First-principles data

MACE-MPA-0 (machine-learned potential) predicts that Ti₂CuCo [No. 44] has a bulk modulus B0 of 128 GPa.

hybrid DFT (HSE06) gives TlKRb₂Br₄ [No. 10] (on the lattice of Rb2KTlI4) (remark: without LO-TO splitting) an ω_max(Γ) of 84 cm^-1.

DFT (PBEsol) predicts that Pd₄W [No. 139] has a stiffness matrix element C44 of 112.7 GPa, an isotropic Poisson ratio (VRH) of 0.328, a longitudinal sound velocity vl (polycrystalline) of 4.969 km s⁻¹, a shear sound speed (polycrystalline) of 2.513 km s⁻¹ and a θD from elastic constants of 342.4 K.

hybrid DFT (HSE06) gives AgAuF₆ [No. 148] (remark: without LO-TO splitting) an ω_max(Γ) of 619 cm^-1.